Calculated properties

| formula | space group | method | result |
|---|---|---|---|
| B4O5F2 | No. 12 | HSE06 | theoretical smallest valence-to-conduction band separation at the same k-point 7.21 eV; theoretical E_gap with SO coupling 7.18 eV |
| Eu2BaF8 | No. 12 | HSE06 | theoretical smallest valence-to-conduction band separation at the same k-point 5.26 eV |